Computed values

compound	space group	case	method	result
CaAgInSe3	Cm	-	r²SCAN	CBM effective mass 0.19 m_e
CaSnO3	Pnma	-	MN15-L	calculated lowest direct band-gap energy E<sub>dir</sub> 3.742 eV
Sc<sub>2</sub>S	P4/nmm	-	HSE03	softest optical mode frequency at q = 0 (negative if unstable) 118.2 cm^-1
Mg2Cd3S5	R-3m	+2% biaxial strain in the (10-10) plane	SCAN0	calculated VBM–CBM gap 2.86 eV